Formula  Case  Functional  Remark  Ar vib. freq. (lowest of 3, fixed host) [cm^-1]  Ar local vibrational mode (LVM) frequency (middle of three, fixed host) [cm^-1]  Highest of the three Ar vibrational frequencies with host atoms fixed [cm^-1]
excess argon atom in a-Ti37Al27C36  in one cell, at the highest saddle of the easiest endless path, with nearby atoms Ti 2.30, C 2.48, Al 2.56, Ti 2.63 Å away  r2SCAN  a learned potential made the glass; no mode is imaginary here, as the unstable one also moves the host  144  190  340